A surface O atom (bonded to Ga, and to Zn of the adsorbate; 0.7 Å above the adsorbate-free surface's top heavy atom) beside the adsorbed product of the step O-H* + O-ZnEt* → (O)2Zn* + C2H6 (earlier: ZnEt2 binds at O-H and loses Et as C2H6) on amorphous InGaZnO4 with 6.9 OH per nm² (coverage 0.86 per nm²) was studied in r2SCAN+rVV10 (remark: one small patch, and a learned potential made the glass; the surface is metastable, as it has a lower form; the product may have lower forms), where its O-Ga bond distance equals 1.81 Å and its length of the O-Zn bond to the adsorbed species equals 1.80 Å.